Computed values

compound & space group & theory & remark & result \\
\hline
BaNCSCl & P2₁/m & mBJ & doubtful & conduction-band effective mass 2.06 mₑ \\
Ti3Si3C5 & Cm & DFT-PBEsol & - & ΔH_f -0.09 eV/atom \\